The point defect Ga_{Mg} in Ni₂MgO₄ in I4₁/amd, tetragonal (1 out of 4) was studied in HSE06 (remark: doubtful: it includes the strain energy of another functional's geometry), where its substitution energy equals 1.13 eV.